First-principles data

Al on N's site in a stack of monoclinic HfO2(010) between TiN(001) electrodes with 7.5 more O per nm², in the electrode's outer plane at interface 1, at a site bonded to 5 Ti, 9.4×10¹³ per cm² by PBEsol (remark: one site in one model; the defect moves or rebonds away from this site; includes another atom's leaving its site; includes a wider rearrangement of the stack; only its sign was checked against measurements) => change in n-type Schottky barrier height, ΔSBH_n (positive with rising EWF) -0.24 eV